DFT results

trigonal BaFeO6I (P312, No. 149)
functional: HSE06 hybrid DFT
remark: not the ground state
net moment: 0.56 μB per atom

rhombohedral magnesium titanium aluminum sulfide Mg2Ti3AlS8 (R-3m, No. 166), Mg-site Ag (Ag(Mg)), 1 out of 4
functional: vdW-DF-cx
density of states within about 0.4 eV of the Fermi level: 0.546 states/eV per atom
spin polarisation near the Fermi level: 50.40 %
net spin moment of the cell: 4.444 μB
largest spin moment on one atom: 0.680 μB

tetragonal strontium gold zinc silicide Sr2Au4ZnSi3 (P-4m2, No. 115), neutral Si antisite on the Au site (Si(Au)) (site 1 of 3), 30-atom cell, chemical potentials of the pure elements
functional: DFT (PBEsol)
defect formation energy: 0.65 eV

orthorhombic AuAsTe (Pca21, No. 29)
functional: HSE06+D3(BJ)
calculated widest gap near the Fermi level: 0.590 eV
calculated gap between filled and empty levels: 0.590 eV

triclinic SrBiAsO5 (P-1, No. 2), O-site Cl (Cl(O)) (site 5 of 5), 1 out of 30
functional: DFT (PBEsol)
net spin moment of the cell: 1 μB
largest spin moment on one atom: 0.157 μB

rhombohedral yttrium zirconium phosphide YZrP2 (R-3m, No. 166)
functional: DFT (PBEsol)
remark: without LO-TO splitting
top optical phonon: 345 cm⁻¹

In2AlAs3 (C2), (100) surface, 12.6 Å film
functional: DFT (PBEsol)
surface energy: 0.66 J/m²

triclinic CuC3NH4I (P-1, No. 2)
functional: HSE06+D3
calculated band gap: 2.12 eV

Sr3V2O8 (R-3m)
functional: DFT (PBEsol)
energy of formation: -2.95 eV per atom

trigonal intermetallic Mg3LaAl8 (P3, No. 143)
functional: r2SCAN meta-GGA
density of states within about 0.4 eV of the Fermi level: 0.393 states/eV per atom

orthorhombic intermetallic Rh5Cu2 (Immm, No. 71)
functional: DFT (PBEsol)
density of states within about 0.4 eV of the Fermi level: 1.273 states/eV per atom

orthorhombic hafnium zirconium oxide HfZr2O (Pnna, No. 52), neutral Zr self-interstitial (Zr(i)), 32-atom supercell
functional: TASK
density of states within about 0.4 eV of the Fermi level: 0.482 states/eV per atom

monoclinic intermetallic Pt5Ag6 (Cm, No. 8), neutral Ag vacancy (V(Ag)) (site 1 of 6), 33-site supercell, μ_Ag at the Ag-rich limit
functional: DFT (PBEsol)
defect formation energy: 1.00 eV

rhombohedral intermetallic BaNiCu2 (R-3m, No. 166), Cu-site Zn (Zn(Cu)), 1 out of 16
functional: r2SCAN+rVV10
remark: doubtful: it includes the strain energy of another functional's geometry
substitution energy: -0.39 eV

orthorhombic zirconium oxide ZrO2 (Pca21, No. 29)
functional: HSE06 hybrid DFT
calculated widest gap near the Fermi level: 5.540 eV
calculated gap between filled and empty levels: 5.540 eV
observed: ZrO2 (phase not stated): band gap 5.8 eV

orthorhombic intermetallic Ti3AuAl2 (Cmmm, No. 65), (010) surface, slab thickness = 17.6 Å
functional: MS-PBEl
work function: 4.01 eV

β-Ta2N, N-site Br (Br(N)) (site 1 of 2), 1 out of 9
functional: TASK
density of states within about 0.4 eV of the Fermi level: 0.459 states/eV per atom

KAlSiO4 (I-4), neutral Si interstitial, 28-atom cell
functional: TASK
net spin moment of the cell: 2 μB
largest spin moment on one atom: 0.622 μB

tetragonal intermetallic Ti2NiZn5 (I4/mmm, No. 139)
functional: r2SCAN meta-GGA
energy of formation: -0.20 eV per atom

cubic intermetallic Nb3Rh (Fm-3m, No. 225), (110) surface, slab thickness = 9.0 Å
functional: HISS+SOC
remark: doubtful: it includes the strain energy of another functional's geometry
surface energy: 2.63 J/m²

hexagonal francium scandium selenide FrScSe2 (P63/mmc, No. 194), Se-site P (P(Se)), 1 out of 16
functional: r2SCAN meta-GGA
calculated widest gap near the Fermi level: 1.033 eV
calculated gap between filled and empty levels: 0.040 eV

cubic zirconium cobalt germanide Zr4Co7Ge6 (Im-3m, No. 229), Ge-site Sb (Sb(Ge)), 1 out of 12
functional: HSE06 hybrid DFT
substitution energy: 0.98 eV

Mg6ZnAl (P3m1), neutral Mg-on-Zn antisite, 72-atom cell
functional: HISS
density of states within about 0.4 eV of the Fermi level: 0.332 states/eV per atom

trigonal strontium osmium oxide SrOs2O6 (P-31m, No. 162), (10-11) surface, slab thickness = 13.6 Å
functional: HISS+SOC
remark: doubtful: it includes the strain energy of another functional's geometry
surface energy: 0.37 J/m²